First-principles data

- Zr2TiGa2 (P4/mbm, No. 127): PET-OMat-S (machine-learned potential) (remark: without LO-TO splitting) highest phonon wavenumber at q = 0 (without LO–TO splitting) 262 cm^-1